First-principles data

Crystal; Symmetry; System; Functional; Defect formation energy [eV]
Ti3TaAl2N2; P3m1; neutral Ta-on-Ti antisite (site 2 of 3), 32-atom cell, from the pure elements; PET-OMat-S (machine-learned potential); 0.79